First-principles data

CoAl (cobalt monoaluminide) [Pm-3m], bound Ar–vacancy pair, with the vacancy on the Co site,, Ar with 8 Al and 6 Co neighbors, including vacancy formation, chemical potentials from gaseous Ar and pure Co by DFT-r2SCAN (remark: not checked against measurements; run without spin, though r2SCAN would give the crystal moments) => solution energy E_sol excluding zero-point energy 9.84 eV, zero-point-corrected energy of solution ΔE_sol 9.88 eV
gaseous Ag(OH), name: hydroxosilver by binary-encounter-Bethe (BEB) theory on G0W0 levels//ωB97X-D3(BJ) (remark: not checked against measurements) => total EI cross section (10 eV) 0.152 Å², total EI cross section (12 eV) 0.579 Å², total EI cross section (15 eV) 1.61 Å², total EI cross section (20 eV) 3.43 Å², total EI cross section (30 eV) 5.77 Å², total EI cross section (50 eV) 7.80 Å²